Simulation summary

Formula  Symmetry  System  Theory  Remark  Result
Ni2Al3  P-3m1  B trapped at a vacancy of Ni, B next to 8 Al and 3 Ni  r²SCAN  not checked against measurements; the lowest interstitial has a host atom off its site, which may take a high barrier to reach; in the undisturbed crystal it would dissolve less, bind to vacancies more strongly and perhaps move faster  binding energy Eb between the vacancy and the B interstitial (zero-point vibrations omitted, positive if binding is favourable) 1.34 eV; binding energy Eb between the vacancy and the B interstitial (zero-point vibrations included, positive if binding is favourable) 1.34 eV
TiSi₂  Cmcm  B at a vacancy trap on the Ti sublattice, B coordinated by 3 Si and 3 Ti, host Si displaced from the lattice sites  r²SCAN+rVV10 on rescaled r²SCAN geometries  not checked against measurements  binding energy Eb between the vacancy and the B interstitial (zero-point vibrations omitted, positive if binding is favourable) 0.84 eV; B–vacancy binding energy (relative to interstitial B, positive for attraction, with r2SCAN ZPE correction) 0.88 eV